First-principles data

With hybrid DFT (HSE06), we obtain for an O vacancy with added H near the interface of amorphous Al2O3 on amorphous SiO2 (0.6 Å into the amorphous Al2O3 from interface 1) (remark: one site in one model; the glass itself may hold the carrier; includes a wider rearrangement of the stack; this method missed its lab check) a trap energy E_T − E_V for the +1/-1 transition, with respect to the a-Al₂O₃ valence band of 4.80 eV.